| crystal | symmetry | case | theory | remark | midgap formation energy [eV] |
|---|---|---|---|---|---|
| BaAgTeF | P4/nmm | antisite tellurium on the fluorine sublattice (Te$_{F}$), at the allowed chemical potentials that minimize its formation energy | r²SCAN+rVV10 with HSE06 band edges | further charges may be stable | 2.98 |
| Li2MgSi | P-43m | P on Si's site, in the growth that favours it most | r²SCAN with HSE06 band edges | - | 0.69 |